Calculated properties

We ran rev-vdW-DF2//r²SCAN+rVV10 on the etch step (*Si)SiI3 + HI(g) → *SiH + SiI4(g) (HI breaking the last Si-Si back bond; once the site has reacted with 2 HI) on H-covered Si(111) with one adatom bound to each topmost Si (1.15 nm² cell) (remark: r2SCAN+rVV10 missed its lab check on barriers; a lower path may exist; other bonds change too) and found that its reaction barrier measured from the adsorbed initial state is 1.40 eV, its barrier height relative to the separated reactants is 1.12 eV and its overall activation energy (maximum energy rise from any state to any later state, desorption included) is 1.40 eV.
When the reaction N-W(NtBu)2(NMe2)* + NH3 + NH3 → N-W(NtBu)2(NH2)* + HNMe2 + NH3 (co-reactant's ligand exchange; following N-H* + W(NtBu)2(NMe2)2 → N-W(NtBu)2(NMe2)* + HNMe2; the grafted W is bonded to one NH of the surface) on β-Si3N4(0001) with 6.0 NH2 and 6.0 NH per nm² (1.50 nm² cell) is calculated with HSE06-D3(BJ)//r²SCAN+rVV10 (remark: r2SCAN+rVV10 missed its lab check on barriers; a higher saddle may lie on the way), the ΔE‡ relative to the adsorbed reactants is 2.05 eV, the E$_{TS}$ relative to the separated reactants is 1.31 eV and the transition-state energy relative to the adsorbed products is 0.88 eV.
We ran HSE06-D3(BJ)//r²SCAN+rVV10 on the reaction Cl* + H* → HCl(g) (recombinative desorption) at the two atoms of one dimer (Si-Cl and Si-H) on Ge(001)-(2×1) with its surface layer replaced by Si, otherwise H-covered (2.56 nm² cell) (remark: r2SCAN+rVV10 missed its lab check on barriers; no saddle was found) and found that its activation energy barrier (E$_{a}$) is 2.95 eV.
We ran HSE06-D3(BJ)//r²SCAN+rVV10 with a CCSD(T) cluster correction on the reaction O-H* + B(OMe)3 → O-B(OMe)2* + MeOH (first ligand exchange) on α-cristobalite SiO$_{2}$(101) with a single-silanol density of 4.9 nm⁻² (1.63 nm² cell) (remark: r2SCAN+rVV10 missed its lab check on barriers) and found that its ΔE‡ relative to the adsorbed reactants is 1.28 eV, its E$_{TS}$ relative to the separated reactants is 0.34 eV, its transition-state energy relative to the adsorbed products is 1.10 eV and its overall activation energy (maximum energy increase from any state to any later state, including desorption) is 1.28 eV.
When the etch step (*Ge)(*GeH)2Ge(OH) + H2O(g) + NH3(g) → (*GeH)2Ge(OH)2 + *GeH + NH3(g) (H2O breaking the Ge-Ge back bond, with NH3 as the proton's relay) on Ge(110), with one H on each top Ge atom (1.36 nm² cell) is calculated with HSE06-D3(BJ)//r²SCAN+rVV10 with a ωB97M-V cluster correction (remark: r2SCAN+rVV10 missed its lab check on barriers; a higher saddle may lie on the way; the saddle covers only a later part of the step), the reaction barrier measured from the adsorbed initial state is 2.02 eV and the barrier height relative to the separated reactants is 1.23 eV.